Task: estimate the r2SCANh result for ordered In$_{0.5}$Al$_{0.5}$P (space group Pmc2$_1$).
Answer: magnetic moment per atom 0.00 Bohr magnetons per atom